We ran HSE06 on a cobalt interstitial defect (Co_i) in monoclinic HfO2 (space group P21/c, no. 14) (spin magnetic moments of 2 and 1 μB in charge states +1 and 0, respectively, metastable in charge state +1) (remark: the host also self-traps holes; such energies were too low in their lab check) and found that its vertical emission energy if radiative (hole capture at charge 0) is 3.21 eV.